Simulation summary

YTi2N3 (space group P-3m1, No. 164)
functional: DFT (PBEsol)
softest optical mode frequency at q = 0 (negative if unstable): 164.3 cm^-1

Co9Cu2Pd (space group Immm, No. 71)
functional: DFT (PBEsol)
bulk modulus: 220 GPa

D022 NbAl3 (space group I4/mmm)
functional: WC
electronic density of states near the Fermi level (within about 0.2 eV): 0.166 states/eV per atom
Fermi-surface average of vF: 2.869 10⁵ m/s

MgSnGe2O6 (space group R3, No. 146)
functional: DFT-LDA
CBM effective mass: 0.33 m₀

PbCd3S4 (space group Cm, No. 8), (100) in-plane biaxial strain of +3%
functional: DFT (PBEsol)
softest optical mode frequency at q = 0 (negative if unstable): 31.27 cm^-1

scandium fluoride (space group Pm-3m, No. 221)
functional: rSCAN
calculated band gap: 6.9 eV

vacancy-ordered double perovskite cesium hafnium chloride
functional: r²SCAN+D3(BJ)-ATM
ΔEf: -2.4 eV/atom

Mg3Au2In (space group P4/mmm)
functional: HSE06 hybrid DFT
softest optical mode frequency at q = 0 (negative if unstable): 50.65 cm^-1

CdBe2S3 (space group I-4m2)
functional: DFT (PBEsol)
remark: without LO-TO splitting
highest-frequency Γ mode without LO–TO splitting: 605 cm^-1

Ga2Al2As2PSb (space group P2, No. 3)
functional: TPSSh
calculated band gap: 1.0 eV

In2Ga2AlAs2Sb3 (space group Cm, No. 8)
functional: r²SCAN+rVV10
atomic volume: 28 Å^3/atom

Mn3CoRu5Bi3 (space group Imm2)
functional: r2SCAN meta-GGA
ΔEf: 0.1 eV/atom

KMg2Cd2P3 (space group R-3m)
functional: r²SCAN+D4+SOC
calculated lowest direct bandgap: 1.160 eV

HfZrNb2V4Ge4 (space group I4mm, No. 107)
functional: HSE06 hybrid DFT
atomic volume: 16 Å^3/atom

orthorhombic OsB2 (space group Pmmn), -2% biaxial strain in the (001) plane
functional: HSEsol
electronic density of states near the Fermi level (within about 0.2 eV): 0.131 states/eV per atom
strain energy: 17.88 meV/atom
mean in-plane stress σ∥ (positive = tensile): -16.72 GPa

Ti3Fe (space group Immm, No. 71)
functional: MACE-MPA-0 (machine-learned potential)
atomic volume: 15 Å^3/atom